Simulation summary

At the DFT-r2SCAN level, a Hg substitutional on Al in hexagonal Al2C [No. 194] (1 in 36) shows a substitution energy of 2.31 eV.
At the PET-OMAD-S (machine-learned potential) level, a Pt substitutional on Ir in monoclinic IrSiY2 [No. 5] (1 in 7) shows a substitution energy of -0.73 eV.
According to PET-OMat-S (machine-learned potential), a Ni substitutional on Cu in orthorhombic CuIn4Ir [No. 69] (1 in 4) has a substitution energy of -0.19 eV.
According to r2SCAN+SOC, a Cd substitutional on Ag in tetragonal AgPt2Sc [No. 139] (1 in 8) (remark: doubtful: it includes the strain energy of another functional's geometry) has a substitution energy of -0.42 eV.
According to DFT (LDA), a Pb substitutional on Ga (site 2 of 3) in orthorhombic Ga4IrLa2Pt3 [No. 21] (1 in 12) (remark: doubtful: it includes the strain energy of another functional's geometry) has a substitution energy of 1.24 eV.
At the DFT-PBEsol level, a Bi substitutional on W in MoPt2-type Pt2W (1 in 9) shows a substitution energy of 2.49 eV.
According to r2SCAN+D3(BJ), Cd substituting for Ta in 2H-TaS2 [P63/mmc] (1 in 8) has a substitution energy of 4.10 eV.
According to DFT-r2SCAN, In substituting for Ga (site 2 of 2) in CaGa4O7 [C2/c] (1 in 8) has a substitution energy of 1.42 eV.